According to DFT-PBEsol, Mn4Fe3Ni [P4/mmm, #123] has a formation energy per atom of 0.10 eV atom⁻¹.

At the DFT-PBEsol level, Mo2SnN [R3m, #160] shows an average volume per atom of 14.5 Å³ per atom.

According to r2SCAN+rVV10+SOC, Y5SbP4 [Immm, #71] (+2.25% shear, axes [010] and [001]) has a theoretical energy band gap of 0.00 eV.

According to DFT (LDA), PtCu2In [P4/mmm] has an average DOS within approximately ±0.2 eV of the Fermi level of 0.371 states/eV per atom and a Fermi-surface average of vF of 7.166 10⁵ m/s.

According to DFT-PBEsol, LiBeAs [P4/nmm, #129] (-1.5% (100) biaxial strain) (remark: without LO-TO splitting) has a highest-frequency Γ mode without LO–TO splitting of 575 cm⁻¹.

According to hybrid DFT (HSE06), Ga2Al2As3Sb [C2] (-1% biaxial strain in the (001) plane) has a wavenumber of the lowest-lying optical phonon at the Brillouin zone centre (negative if imaginary) of 79.86 cm⁻¹.

At the DFT (r2SCAN) level, AgAl7 [C2/m, #12] shows a resistivity ρ at 300 K of 6.2 μΩ·cm.

At the DFT-PBEsol level, Ba2CaNbO6 [C2/m, #12] shows an elastic-constant Debye temperature TD of 363.4 K.